Simulation summary

Formula	Symmetry	System	Method	Remark	Result
MgSe2Sr	R-3m	-	PET-MAD-S 1.6 (machine-learned potential)	-	incompressibility 55 GPa
Rb2CdF4	I4/mmm	-	LDA+SOC	-	effective mass of electrons 0.50 m_0
Y3Se2	R-3m	neutral Y vacancy (6-fold site), 35-atom cell, Y-rich	r2SCAN	-	energy of formation 1.6 eV
Ni3In	Pm-3m	Be substituting for Ni, 1 in 24	r2SCAN	-	lattice constant a 3.693 Å; average distance from the impurity site to the 12 nearest atoms 2.586 Å; relative variation of the volume per atom -0.466 %
AuBi2Zr6	P31m	neutral Au-on-Zr antisite (Au_Zr) (11-fold site), 27-atom cell, from the pure elements	PET-OMAD-S (machine-learned potential)	-	energy of formation 1.1 eV
CoMgZn11	P-1	neutral Zn monovacancy (V_Zn) (next to 2 Co and 8 Zn), 26-atom cell	v2-sregTM	-	N(E) within ~0.4 eV of EF 0.351 states/eV per atom
CdSTe2Zn2	P3m1	-	PBEsol	without LO-TO splitting	highest phonon wavenumber at q = 0 (without LO–TO splitting) 296 cm^-1
Al4CdP4Se	R3m	neutral P monovacancy (V_P) (site 3 of 4), 40-atom cell	r2SCAN	-	mean radial displacement of the defect's first coordination shell (positive outward) -0.130 Å; maximum host-atom displacement 0.335 Å
BaCoLa2 (11-20)	P-3m1	8.1 Å film	HSE06	-	N(E) within ~0.2 eV of EF 0.878 states/eV per atom
CoPt5 (010)	Cmmm	11.6 Å film	HSE03	-	N(E) within ~0.2 eV of EF 0.692 states/eV per atom; spin polarization P close to the Fermi level -0.73 %; max. atomic spin moment ms 2.553 Bohr magnetons
CoNi2Si3V3	P3m1	neutral Si-on-Ni antisite (Si_Ni) (next to 1 Si and 7 V), 36-atom cell, from the pure elements	PBEsol	-	energy of formation -1.2 eV
AlAu2Pd3	Cmmm	Zn at the Pd position (Zn_Pd) (13-fold site), 5.56% Zn	r2SCAN	-	lattice constant a 4.125 Å; b lattice parameter 12.26 Å; lattice constant c 7.370 Å; average distance from the impurity site to the 13 nearest atoms 2.865 Å; relative variation of the volume per atom 0.040 %
CuIrSrZn	R3m	-	PBEsol	-	formation enthalpy -0.2 eV/atom
NbMo3S4Se4	Pmm2	neutral Mo vacancy (site 1 of 3), 24-atom cell	rev-vdW-DF2	-	N(E) within ~0.4 eV of EF 0.640 states/eV per atom
Al2Ga3InP6	C2	-	MACE-MPA-0 (machine-learned potential)	-	formation enthalpy -0.5 eV/atom
RbMnP	P4/nmm	(101) surface, 14.5 Å film	HSE12s	-	N(E) within ~0.2 eV of EF 0.340 states/eV per atom; max. atomic spin moment ms 4.156 Bohr magnetons